First-principles data

methyl-terminated amorphous SiO₂ with residual OH (2.8 Si-CH₃ and 1.4 OH per nm²), a model of SiOCH, reaction O-[C10H23Si]* + Ru(EtCp)2 → O-Ru(EtCp)* + [C10H23Si]EtCp (Ru(EtCp)2 = bis(ethylcyclopentadienyl)ruthenium) at a full inhibitor layer of (dimethylamino)dimethyl(octyl)silane (bound by SiMe2(nOct)(NMe2) + H* → SiC10H23* + C2H7N; 0.7 per nm²), surface cell area 1.45 nm², p = 10 Pa
functional: transition-state theory on HSE06-D3(BJ)//r2SCAN+rVV10
remark: not checked against measurements; a higher saddle may lie on the way; from a constrained structure, not a true saddle; one patch of a glass that a learned potential made; the slab may have a lower form; with estimated vibrations
log10 of the rate constant from the adsorbed state in s⁻¹ at 250 °C: -22.6